Calculated properties

thermal atomic layer deposition of Mo on Mo(111) using MoO2Cl2, O2 and H2, pulsed in that order, doses: 10 Pa for 2 s then 100 Pa for 10 s then 100 Pa for 10 s, with 5 s purges; a mean-field microkinetic model on r2SCAN+rVV10//rev-vdW-DF2 (worse than guessing on published processes) (remark: this model missed its lab check; a real surface may go on oxidising; saturation is unsure, as dense layers rebuild the surface; no growth of Mo, with solid MoO2 favoured; that may be false, as this functional puts deposition too far uphill); net areal density of Mo atoms added per cycle at 100 °C: 0.00 atoms/nm²; net areal density of Mo atoms added per cycle at 200 °C: 0.00 atoms/nm²; net areal density of Mo atoms added per cycle at 300 °C: 0.00 atoms/nm²
thermal ALD of Mo5Si3 on Si-terminated Mo5Si3(110) from MoCl5, then SiH3Cl, doses: 10 Pa for 2 s then 100 Pa for 10 s, with 5 s purges; a mean-field microkinetic model on RPBE//rev-vdW-DF2 (worse than guessing on published processes) (remark: this model missed its lab check; some by-products' volatility is assumed; no growth of Mo5Si3; that may be false, as this functional puts deposition too far uphill; the amount may depend on the film's assumed reach); net areal density of Mo atoms added per cycle at 200 °C: 0.00 atoms/nm²; net areal density of Si atoms added per cycle at 200 °C: 0.00 atoms/nm²; net areal density of Mo atoms added per cycle at 300 °C: 0.00 atoms/nm²; net areal density of Si atoms added per cycle at 300 °C: 0.00 atoms/nm²; net areal density of Mo atoms added per cycle at 400 °C: -0.064 atoms/nm²; net areal density of Si atoms added per cycle at 400 °C: -0.038 atoms/nm²
thermal ALD of MoSi2 on Si-terminated hexagonal MoSi2(10-11) from Mo(C6H6)2, then SiHCl3, then H2, doses: 10 Pa for 2 s then 100 Pa for 10 s then 100 Pa for 10 s, with 5 s purges; a mean-field microkinetic model on optB88-vdW//rev-vdW-DF2 (worse than guessing on published processes) (remark: this model missed its lab check; the model has no sink for the precursor's carbon, so any that stays limits growth; some by-products' volatility is assumed; no growth of MoSi2, with solid C favoured; that may be false, as this functional puts deposition too far uphill); net areal density of Mo atoms added per cycle at 400 °C: 0.070 atoms/nm²; net areal density of Si atoms added per cycle at 400 °C: 0.039 atoms/nm²
thermal ALD Mo2N from MoCl4 + NH3 + H2 (in that order) on Mo/N-terminated β-Mo2N(001), doses: 10 Pa for 2 s then 100 Pa for 10 s then 100 Pa for 10 s, with 5 s purges; a mean-field microkinetic model on RPBE//rev-vdW-DF2 (worse than guessing on published processes) (remark: this model missed its lab check; the model lacks some of a nitride's states, so a lack of growth may be false; saturation is unsure, as dense layers rebuild the surface; no growth of Mo2N; that may be false, as this functional puts deposition too far uphill); net areal density of Mo atoms added per cycle at 100 °C: 0.00 atoms/nm²; net areal density of N atoms added per cycle at 100 °C: 0.00 atoms/nm²; net areal density of Mo atoms added per cycle at 200 °C: 0.00 atoms/nm²; net areal density of N atoms added per cycle at 200 °C: 0.00 atoms/nm²; net areal density of Mo atoms added per cycle at 300 °C: 0.00 atoms/nm²; net areal density of N atoms added per cycle at 300 °C: 0.017 atoms/nm²